Zr on In's site next to interstitial O in bixbyite In2O3 (Ia-3) (charge 0, spin 1/2, on the In site with 6 O at a mean 2.19 Å, about C1 symmetry) was studied in r2SCAN on HSE06 geometries (remark: this charge is never the stable one), where its N↑ − N↓ summed over all In atoms equals -0.01 electrons, its N↑ − N↓ summed over all O atoms equals 1.03 electrons and its N↑ − N↓ summed over all Zr atoms equals -0.02 electrons.